## the aqueous conversion of [Hf(C4H3O6)(OH)(H2O)3] (capped octahedral, singlet, ligand bound by 1 alcohol O and 2 carboxyl O, protonated at alcohol O) to [Hf(C4H4O6)(OH)2(H2O)] (octahedral, singlet, ligand bound by 1 alcohol OH and 2 carboxyl O, protonated at alcohol O and coordinated alcohol O), balanced by liquid water; ligand, in any protonation state: L-tartrate
ωB97M-V/SMD//B3LYP-D4 with no outer waters results
remark: not checked against measurements
ΔG° at 25 °C: 0.5 kJ/mol

## polar orthorhombic (Pca21) Hf0.5Zr0.5O2 with Ge on 3.12% of the cation sites, stress-free, one quasi-random Zr16Hf15GeO64 cell, uniform polarization reversal with the polar and spacer layers swapping roles
DFT (PBEsol) results
remark: not checked against measurements; another path to the same state is lower
switching barrier E$_{b}$: 77.9 meV per formula unit

## loss of F⁻ from gaseous RuO$_{2}$F$_{2}$⁻ to give RuO$_{2}$F
ωB97M-V//ωB97X-D3(BJ) results
remark: not checked against measurements
ΔE of dissociation at 0 K: 3.29 eV

## a (001) superlattice of anatase TiO2 and SnO2, 1 and 1 cation planes in turn, stress-free
r2SCAN+rVV10 results
remark: not checked against measurements
energy relative to 0.5 anatase TiO2 + 0.5 rutile SnO2: 276.1 meV per formula unit

## ideal flat NiSi(010) surface in the MnP-type phase, free of adsorbates, (1×1) surface cell
r2SCAN + Boltzmann transport results
remark: this method missed its lab check on pure metals
diffuse scattering fraction 1 - p (0 for specular scattering): 0.370
resistivity size-effect coefficient per surface, Δρ × t, thick-film limit, average over current directions: 8.03 μΩ cm nm
one surface's contribution to (ρ − ρ$_{0}$)d in a thick film with current along [100]: 5.07 μΩ cm nm
one surface's contribution to (ρ − ρ$_{0}$)d in a thick film with current along [001]: 11.00 μΩ cm nm
surface diffuseness 1 − p of the unrelaxed structure (0 = fully specular): 0.315
surface-scattering contribution to the resistivity–thickness product per surface, thick-film limit, for fully diffuse scattering (p = 0): 21.69 μΩ cm nm

## clean Rh(111), surface Rh atom (bonded to 9 Rh, and to Cl and Ta of the adsorbate; 0.2 Å above the adsorbate-free surface's top heavy atom; one of 2 alike) beside intact adsorbed TaCl5, θ = 1.01 nm⁻²
r2SCAN on r2SCAN+rVV10 geometries results
initial-state Bader charge of Rh (no core hole): -0.03 e
Rh Bader charge (core-hole state, incl. hole charge): -0.13 e

## otherwise clean Si(001)-(2×1) surface, reaction H* + H* → H2(g) (recombinative desorption) at neighbouring atoms of two dimers in one row (Si-H and Ge-H), periodic surface cell, 2.36 nm²
rev-vdW-DF2//r2SCAN+rVV10 results
remark: r2SCAN+rVV10 missed its lab check on barriers; the reference surface relaxed to a lower form
activation barrier: 1.64 eV
reverse barrier from the adsorbed products: 0.71 eV

## isolated neutral Mn–Pd diatomic system, lowest potential curve found, separated-atom asymptote set to zero
scalar-relativistic r2SCAN results
remark: not checked against measurements
interatomic potential at 2 Å: -1.901 eV